Simulation summary

Crystal, Symmetry, Theory, Calculated band-gap energy [eV], experiment
tetragonal TiRh3Al2, "P4/nmm, tetragonal", r2SCAN-L, 0.00, -
InBrF2, Imma, HSE06, 1.77, -
orthorhombic CaNi2O4, "Fddd, orthorhombic", HSE06, 2.44, -
rhombohedral LaAg3Sb2S6, "R3, rhombohedral", HSE06, 2.02, -
hexagonal SrO, "P63/mmc, hexagonal", HSE06, 4.03, SrO (Fm-3m): band gap = 5.7 eV
trigonal SnV2I6, "P-31m, trigonal", HSE06, 2.70, -
triclinic Ag16FeAl7B8O32, "P1, triclinic", r2SCAN, 0.00, -
W5TcAs12, P-1, r2SCAN, 0.00, -